DFT results

DFT (r2SCAN) run on intermetallic PdNiZnIn [F-43m], (1 1 0) slab, slab thickness = 8.7 Å finished: surface energy γ = 1.14 J m-2
DFT (PBEsol) run on K2VBr6 (potassium vanadium bromide) [Fm-3m] finished: DOS within ~0.4 eV of EF = 0.438 states/eV per atom, spin polarisation in the vicinity of the Fermi level = 95.50 %, largest single-site spin moment (m_max) = 1.058 μ_B
DFT (PBEsol) run on Fe2CoNi4 [R3m], (11-20) surface, 3.7 Å film finished: DOS within ~0.2 eV of EF = 1.330 states/eV per atom, spin polarisation in the vicinity of the Fermi level = -75.85 %, largest single-site spin moment (m_max) = 2.910 μ_B
DFT (PBEsol) run on intermetallic BaCo2Ga9 [P6/mmm], neutral Ga vacancy defect (Vac_{Ga}) (2-fold site), periodic cell with 24 atoms finished: DOS within ~0.4 eV of EF = 0.420 states/eV per atom
TM run on Pt5Se8Te2 [P-3m1], neutral Pt vacancy (site 2 of 3), 45-atom cell, from the pure elements (remark: doubtful: it includes the strain energy of another functional's geometry) finished: defect formation enthalpy ΔHf = 1.70 eV
PET-OMat-S (machine-learned potential) run on DyRh2Si2 [I4/mmm] finished: atomic volume = 16.4 Å3/atom
r²SCAN+D3(BJ) run on BaP2O4H4 [Ccce] finished: calculated widest DOS gap near the Fermi level EF = 5.560 eV, calculated energy of the lowest unoccupied state relative to the highest occupied state = 5.560 eV
mBEEF run on Lu2Ge2O7 [C2/m] finished: enthalpy of formation = -2.87 eV per atom
vdW-DF-C09 run on MgHgZn2S4 (magnesium mercury zinc sulfide) [Cm] finished: atomic volume = 22.0 Å3/atom
r²SCAN+rVV10 run on Sr2MnZnO2S2 [Cm], neutral Zn vacancy defect (Vac_{Zn}), periodic cell with 32 atoms finished: net spin magnetic moment per cell = 0.000 μ_B, largest single-site spin moment (m_max) = 3.834 μ_B
sX-LDA run on BaI2O6 [C2/c], (0 1 0) slab, slab thickness = 7.9 Å finished: calculated Eg (direct) = 4.799 eV
hybrid DFT (HSE06) run on intermetallic ScHf3Al8 [P3m1], substitutional Pb impurity at the Al site (Pb_{Al}) (site 3 of 4), substituted fraction x = 1/24 finished: DOS within ~0.4 eV of EF = 0.301 states/eV per atom
SevenNet-0 (machine-learned potential) run on ScNi2B2C [I4/mmm], (100) surface, 8.4 Å film finished: surface energy γ = 1.67 J m-2
OFR2 run on intermetallic La2Ir3PdAl4 [P-4m2] finished: DOS within ~0.4 eV of EF = 0.642 states/eV per atom
DFT (PBEsol) run on C11b MoGe2, (1 0 0) slab, slab thickness = 8.2 Å finished: DOS within ~0.2 eV of EF = 0.630 states/eV per atom
SevenNet-0 (machine-learned potential) run on Ru7CoAl8 [Cmmm], neutral Co-on-Al antisite (next to 8 Ru), 32-atom cell, from the pure elements finished: defect formation enthalpy ΔHf = 2.24 eV
DFT (r2SCAN) run on intermetallic WMoPt4 [P4/mmm] finished: DOS within ~0.2 eV of EF = 0.626 states/eV per atom
PET-OMat-S (machine-learned potential) run on intermetallic Co4Ni [Immm], (0 0 1) slab, slab thickness = 18.3 Å finished: surface energy γ = 2.55 J m-2
PBEsol+DMFT run on CrPd5P (chromium palladium phosphide) [P4/mmm], substitutional C impurity at the P site (C_{P}), substituted fraction x = 1/4 finished: largest persistent d-electron local moment in the paramagnet = 4.144 μ_B, largest instantaneous d-electron local moment = 4.266 μ_B
hybrid DFT (HSE06) run on intermetallic CaYPd4Al2 [P-6m2], substitutional Ta impurity at the Y site (Ta_{Y}), substituted fraction x = 1/4 finished: DOS within ~0.4 eV of EF = 0.430 states/eV per atom
DFT (r2SCAN) run on VCuGa2 [P4/mmm], neutral Ga-on-V antisite, 32-atom cell finished: average outward breathing displacement of the defect's nearest neighbours = 0.018 Å, maximum host-atom displacement = 0.052 Å
PET-MAD-S 1.6 (machine-learned potential) run on LaPdAuGe2 [P4/nmm] finished: B0 = 100 GPa
rVV10 run on Ge4Te3Se [R-3m] finished: G_Hill = 17.24 GPa, Young's modulus E in the Hill approximation = 42.76 GPa, single-crystal elastic constant C11 = 82.49 GPa, single-crystal elastic constant C12 = 21.65 GPa, single-crystal elastic constant C13 = 15.01 GPa, single-crystal elastic constant C33 = 24.06 GPa
DFT (r2SCAN) run on intermetallic TiPd [P4/mmm], substitutional Co impurity at the Pd site (Co_{Pd}), substituted fraction x = 1/16 finished: a = 2.823 Å, cell parameter along the c axis = 3.804 Å, average distance from the impurity site to the 12 nearest atoms = 2.726 Å, volumetric strain based on volume per atom = -0.885 %
HSE06+D3(BJ) run on CdZnI4 (cadmium zinc iodide) [P-4m2] finished: calculated widest DOS gap near the Fermi level EF = 3.263 eV, calculated energy of the lowest unoccupied state relative to the highest occupied state = 3.263 eV
DFT (PBEsol) run on VO [P4/nmm], (001) surface, 8.9 Å film finished: mean nearest-neighbour distance = 2.033 Å, film thickness (nucleus to nucleus) = 7.329 Å, shortest nearest-neighbor distance = 2.007 Å
DFT (PBEsol) run on Ba2SrGe6 [Immm], Ta substituting for Sr, 1 in 4 finished: DOS within ~0.4 eV of EF = 0.315 states/eV per atom
hybrid DFT (HSE06) run on SrY2Te4 (strontium yttrium telluride) [Cmcm], (1 1 0) slab, slab thickness = 8.3 Å finished: electron affinity χ = 3.36 eV
DFT (r2SCAN) run on SrHOI [Pnma], (010) surface, 4.2 Å film finished: surface energy γ = 0.31 J m-2
r²SCAN+D3(BJ) run on intermetallic MoAl2 [Cmcm], (0 0 1) slab, slab thickness = 7.3 Å finished: E_vac − EF = 4.29 eV
hybrid DFT (HSE06) run on Pd6Sb2P [P-62m], (10-10) slab, slab thickness = 18.0 Å finished: calculated E_gap = 0.00 eV
DFT (r2SCAN) run on CdZn2Se3 [I-4m2], neutral Zn-on-Cd antisite, 30-atom cell, from the pure elements finished: defect formation enthalpy ΔHf = -0.16 eV